Computed values

formula  symmetry  case  functional  remark  result  measured
tetragonal Ba2Zr2O5  P4/mmm  Ca_Ba center (8-fold site), 1 out of 8  mTASK  doubtful  theoretical gap between the highest occupied and lowest unoccupied levels 0.000 eV  -
ZnWN2  P63mc  Si substituting for N (6-fold site), 25% Si  rSCAN  -  density of electronic states g(E) within roughly 0.4 eV on either side of the Fermi level 0.322 states/eV per atom  -
(101)-oriented tetragonal TiBi4 surface  P4/mcc  8.9-Å-thick slab  HSE06  doubtful: the average over energy may be far from the value at the Fermi level itself, and can even change the other way  density of electronic states g(E) within roughly 0.2 eV on either side of the Fermi level 0.400 states/eV per atom  -
monoclinic ordered Hg0.2Zn0.8S0.8Se0.2  Cm  -  HSE03  -  theoretical maximum bandgap in the neighbourhood of the Fermi energy 1.681 eV; theoretical gap between the highest occupied and lowest unoccupied levels 1.681 eV  -
orthorhombic MgSiN2  Pna21  -  r2SCANh  -  theoretical maximum bandgap in the neighbourhood of the Fermi energy 5.565 eV; theoretical gap between the highest occupied and lowest unoccupied levels 5.565 eV  band gap = 5.6 eV (X-ray emission and absorption)
(100)-oriented tetragonal WPtAu surface  P4/nmm  5.5-Å-thick slab  HSEsol  -  density of electronic states g(E) within roughly 0.2 eV on either side of the Fermi level 0.448 states/eV per atom  -
rhombohedral La3MnFeSb3O14  R-3m  -  SevenNet-0 (machine-learned potential)  -  Debye temperature from elastic constants 459.5 K  -
2H-WS2  -  Sn_W center, 1 out of 8  MACE-MPA-0 (machine-learned potential)  doubtful: it includes the strain energy of another functional's geometry  ΔE_sub 4.4 eV  -
(111)-oriented cubic Ba6Sr2Pd surface  Fm-3m  7.2-Å-thick slab  r2SCAN  -  workfunction 2.2 eV  -
ZrPt7Ge2  I4/mmm  (100) surface, 8.0 Å film  PBEsol  -  workfunction 5.0 eV  -
(11-20)-oriented hexagonal MnMoP2 surface  P63/mmc  4.8-Å-thick slab  r2SCAN  -  magnetic moment 0.8 μB per atom  -
(100)-oriented tetragonal HfNi7As2 surface  I4/mmm  7.4-Å-thick slab  r2SCAN  -  surface energy per unit area 1.7 J m-2  -
Au3Ag2In  Pmmn  neutral Ag vacancy, 24-atom cell, from the pure elements  r2SCAN  -  formation energy 0.5 eV  -
PuO  R-3m  -  r2SCAN  doubtful: it relaxed to a cell whose proportions differ from the given one's by over 8%  density of electronic states g(E) within roughly 0.4 eV on either side of the Fermi level 0.576 states/eV per atom; maximum spin magnetic moment on a single atom 4.552 Bohr magnetons  -
MgSc2Al9  P4/mmm  neutral Sc vacancy, 48-atom cell  HSE06  -  density of electronic states g(E) within roughly 0.4 eV on either side of the Fermi level 0.297 states/eV per atom  -
hexagonal Co3Pd4Ni  P-6m2  Ag_Pd center (site 2 of 2), dopant: Ag, 6.25%  PBEsol+DMFT  -  largest local d moment surviving at long times in the paramagnet 1.792 Bohr magnetons; largest instantaneous d-shell magnetic moment 1.970 Bohr magnetons  -